Simulation summary

PET-MAD-S 1.6+D3(BJ) (machine-learned potential) run on WSSe (No. 156), ordering with P3m1 symmetry, 33% of pairs unlike finished: E_rel (reference: P3m1 ordering, 13% unlike pairs) = -2.206 meV per atom